Computed values

formula, space group, case, theory, computed bandgap [eV], measured
A-type Y2O3, "P-3m1, No. 164", -, r²SCAN, 4.75, Y2O3 (Ia-3): band gap 5.6 eV (approximate)
orthorhombic SnInAgAu, "Pmm2, No. 25", superlattice with 1/1 periodicity, PBE+D3(BJ), 0.00, -
CuAgAl2Se4, Pc, 2 + 2 superlattice, DFT-LDA, 0.70, -
trigonal NbTaSe2Te2, "P3m1, No. 156", -, rSCAN, 0.00, -